GaAl(BO3)2 [R32]
functional: HSE06
theoretical least direct gap: 6.77 eV
density: 4.32 g/cm³
energy above competing phases: 14 meV/atom

rhombohedral Hf1 N3 Ta1 [R3c, no. 161]
functional: HSE06
theoretical least direct gap: 2.78 eV

orthorhombic Cs4 Mn1 S4 Sr1 [I222, no. 23]
functional: PBE
theoretical least direct gap: 1.68 eV

hexagonal Bi1 Cl3 F3 Lu1 [P-6, no. 174]
functional: HSE06
theoretical least direct gap: 4.99 eV
density: 6.34 g/cm³
energy above competing phases: 210 meV/atom

hexagonal Al1 Ba2 Lu1 O5 [P63/mmc, no. 194]
functional: HSE06
theoretical least direct gap: 3.77 eV
density: 6.06 g/cm³
energy above competing phases: 16 meV/atom

trigonal F1 H1 Mg1 Ni1 O2 [P3m1, no. 156]
functional: HSE06
theoretical least direct gap: 4.22 eV
density: 3.85 g/cm³

orthorhombic Ba2 O6 Sr1 [Immm, no. 71]
functional: HSE06
theoretical least direct gap: 3.90 eV
density: 5.39 g/cm³
energy above competing phases: 19 meV/atom

cubic H6 Mg1 Pd1 [Fm-3m, no. 225]
functional: HSE06
theoretical least direct gap: 3.51 eV

rhombohedral NaLaTi2O6 (sodium lanthanum titanate) [R32, no. 155]
functional: HSE06
theoretical least direct gap: 3.72 eV

orthorhombic TiO2 (titanium dioxide) [Pnma, no. 62]
functional: r2SCANh
theoretical least direct gap: 4.70 eV
density: 2.72 g/cm³
energy above competing phases: 69 meV/atom
measured: TiO2 (anatase, I41/amd): smallest direct gap = 3.5 eV; TiO2 (tetragonal): density = 4.24 g/cm³ (X-ray)

tetragonal F4 Sc1 Tl1 [I4/mcm, no. 140]
functional: HSE06
theoretical least direct gap: 5.64 eV

ZnBeSe2 [Pmc21]
functional: r2SCANh
theoretical least direct gap: 3.59 eV
density: 4.87 g/cm³
energy above competing phases: 24 meV/atom

orthorhombic Cu1 Hf1 Se3 Tl1 [Cmcm, no. 63]
functional: HSE06
theoretical least direct gap: 1.34 eV
density: 7.83 g/cm³
energy above competing phases: -11 meV/atom

trigonal Ge2 Sb2 Sn3 Te8 [P-3m1, no. 164]
functional: HSE06
theoretical least direct gap: 0.53 eV

wolframite-type manganese molybdate
functional: r²SCAN
theoretical least direct gap: 1.20 eV

tetragonal Fe2 O5 P1 [I41md, no. 109]
functional: r2SCAN+U
theoretical least direct gap: 0.53 eV

BeF2 [Fd-3m]
functional: HSE06
theoretical least direct gap: 9.92 eV

cubic CsPbBr3 [Pm-3m]
functional: HSEsol
theoretical least direct gap: 2.02 eV
theoretical band gap with spin-orbit coupling: 0.72 eV
density: 4.74 g/cm³
energy above competing phases: 21 meV/atom
measured: CsPbBr3 (orthorhombic, Pnma): density = 4.87 g/cm³ (300 K)

SrCdHf2O6 [R3]
functional: HSE06
theoretical least direct gap: 4.48 eV

Na6Si2O7 [C2]
functional: HSE06
theoretical least direct gap: 5.47 eV

orthorhombic RbClO4 (rubidium perchlorate) [Cmcm, no. 63]
functional: HSE06
theoretical least direct gap: 7.76 eV

triclinic Au1 F8 Sn1 [P-1, no. 2], spin polarization neglected
functional: PBE
theoretical least direct gap: 0.10 eV

rhombohedral Br1 O3 Tl1 [R3m, no. 160]
functional: HSE06
theoretical least direct gap: 4.94 eV

BaIn2Te4 [Cccm]
functional: HSE06
theoretical least direct gap: 1.85 eV

SrCuCrF7 [C2/c]
functional: HSE06
theoretical least direct gap: 4.27 eV
density: 3.90 g/cm³

monoclinic Ca1 P1 Se3 [P21/c, no. 14]
functional: PBE
theoretical least direct gap: 2.13 eV

orthorhombic CePO4 (cerium phosphate) [Cmcm, no. 63]
functional: r2SCAN+U
theoretical least direct gap: 1.99 eV

trirutile Cr2MoO6
functional: HSE06
theoretical least direct gap: 2.46 eV
density: 5.34 g/cm³

Sb2OS2 [Pmmn]
functional: HSE06
theoretical least direct gap: 1.41 eV

orthorhombic AgBiS2 (silver bismuth sulfide) [Pnma, no. 62]
functional: HSE06
theoretical least direct gap: 2.02 eV

Lu2Ge3O6N2 [C2/m]
functional: PBE
theoretical least direct gap: 2.44 eV

PtAuF6 [Cmcm]
functional: r²SCAN
theoretical least direct gap: 0.96 eV